First-principles data

PBEsol predicts that W2Si [P-31m] (-2% biaxial strain in the (0001) plane) has a 589 nm reflectivity of 49.99 %, a refractive index at 589 nm of 4.252, a k at 589 nm of 2.536, a refractive index at 193 nm of 1.398 and a k at 193 nm of 2.379. HSE06+D3 gives Si2H4O2SSe [Pc] (at 1 GPa) a volume of 13.6 Å³ per atom. PBEsol predicts that trigonal LaLuGeN2O2 [P3m1] (remark: without LO-TO splitting) has an ω_max(Γ) of 977 1/cm. Stillinger-Weber (force field) gives trigonal Hg3SSe2 [P3m1] (+2% uniaxial strain along [0001]) an elastic strain energy of 2.174 meV per atom and a uniaxial stress σ (positive in tension) of 1.299 GPa. MS-PBEl gives trigonal BaLaPd2As2 [P-3m1] a calculated band gap of 0.00 eV. When TiO2 (anatase, I41/amd) is measured, the band gap is 3.2 eV (bulk value). PBEsol gives hexagonal TiO2 [P6222] (started as P6222) a calculated band gap of 3.41 eV. LDA predicts that hexagonal LaFe2Ga [P63/mmc] has a DOS near E_F (about ±0.2 eV) of 1.022 states/eV per atom, a spin polarization ratio near the Fermi energy of -37.45 % and a largest atomic spin magnetic moment of 1.636 μ_B. r2SCAN predicts that tetragonal NaHgPS4 [I-4] has a volume of 26.8 Å³ per atom. r2SCAN gives orthorhombic LaZn2GaAl [Imm2] a maximum first-shell bond length around aluminum of 2.608 angstrom. vdW-DF-cx predicts that TiMn4Al [F-43m] has a DOS near E_F (about ±0.2 eV) of 1.314 states/eV per atom. LDA predicts that orthorhombic C2Cl4N3P [Cmcm] (at 1 GPa) has an average electron effective mass of 3.09 m_e. PBEsol gives NaZrPO5 [C2/c] (remark: doubtful) a directionally averaged hole effective mass (harmonic mean) of 0.845 m_e. LDA predicts that tetragonal PtCo8 [I4/mmm] has a DOS near E_F (about ±0.2 eV) of 1.159 states/eV per atom, a spin polarization ratio near the Fermi energy of -66.35 % and a largest atomic spin magnetic moment of 1.678 μ_B. AK13 gives KLiNb2Se6 [R3] (remark: doubtful) an average electron effective mass of 2.31 m_e. PBEsol+DMFT predicts that cubic MnCoPtAl [F-43m] (+1% biaxial strain in the (110) plane, other dimensions held) has a maximum dynamically screened moment of a d shell in the paramagnetic state of 3.664 μ_B and a largest instantaneous d-shell magnetic moment of 3.801 μ_B. PBEsol predicts that tetragonal MnPb2 [I4/mcm] (on the lattice of MnSn2) has an average nearest-neighbor distance of 2.732 angstrom and a Pb-site bond length averaged over the 15 nearest neighbours of 3.177 angstrom. HSE06 gives an atomically thin sheet of CdCl2 an ionisation energy of 8.90 eV. r2SCAN predicts that tetragonal Ca3Hf2Se7 [I4/mmm] has a volume of 27.4 Å³ per atom. LDA predicts that tetragonal ZrCoGa5 [P4/mmm] (remark: doubtful: it includes the strain energy of another functional's geometry) has a heat of formation of -0.49 eV per atom. rVV10 predicts that monoclinic C6H3Cl2NO2 [P21/m] (at 6 GPa) (remark: without LO-TO splitting) has an ω_max(Γ) of 3205 1/cm. PBEsol predicts that Pb5MgSe3Te3 [P3m1] (-4.5% biaxial strain in the (11-20) plane) has an elastic strain energy of 36.26 meV per atom and an average of the two in-plane principal stresses (tension taken as positive) of -4.678 GPa. HSE06 gives monoclinic BaTa2S6 [C2/m] (-1% biaxial strain in the (100) plane) a maximum first-shell bond length around tantalum of 2.692 angstrom and an ε_zz (z normal to the (100) plane) of 0.673 %. HSEsol gives tetragonal FeRh7 [I4/mmm] (remark: doubtful) a volume of 13.2 Å³ per atom. r2SCAN gives monoclinic SiO2 [Cc] (+4.5% shear strain between [010] and [001]) (remark: doubtful: the cell isn't fully relaxed) a directionally averaged hole effective mass (harmonic mean) of 2.695 m_e, an elastic strain energy of 2.643 meV per atom and a shear stress component of 1.258 GPa. vdW-DF gives Ti2BiSb3 [Fmm2] a DOS near E_F (about ±0.2 eV) of 0.430 states/eV per atom. PBEsol gives MnRu2Li [Fm-3m] (remark: not the ground state) a theoretical density of 9.325 g/cm³, an average nearest-neighbor distance of 2.481 angstrom, a lattice constant a of 5.729 angstrom and a Ru-site bond length averaged over the 8 nearest neighbours of 2.481 angstrom. PBEsol+DMFT predicts that tetragonal Cs2MnBr4 [I4/mmm] (remark: not the ground state) has a maximum dynamically screened moment of a d shell in the paramagnetic state of 4.870 μ_B and a largest instantaneous d-shell magnetic moment of 4.883 μ_B. HSE06 gives monoclinic Pt10CoNi [P2/m] (remark: not the ground state) a heat of formation of -0.17 eV per atom. SevenNet-0 (machine-learned potential) predicts that NaScSSe [R3m] has an elastic modulus C44 of 18.93 GPa, a Poisson's ratio (Hill) of 0.285, a longitudinal sound velocity v_l (polycrystalline) of 4.787 km s⁻¹, a polycrystalline transverse sound velocity of 2.626 km s⁻¹ and a θ_D from the mean sound velocity of 311.7 K. r2SCAN gives Cs2SiH6 [Fm-3m] (+2% uniaxial strain along [001]) (remark: doubtful) a directionally averaged hole effective mass (harmonic mean) of 1.941 m_e. r2SCAN predicts that BaNaBiS3 [P21/m] has a theoretical density of 4.761 g/cm³, an average nearest-neighbor distance of 2.770 angstrom, a lattice constant a of 8.520 angstrom, a b-axis length of 4.278 angstrom, a c-axis length of 9.307 angstrom and a lattice parameter β (conventional cell) of 106.8 °. PBEsol gives Mn5Rh [Cmmm] a magnetic moment of 0.00 μ_B/atom.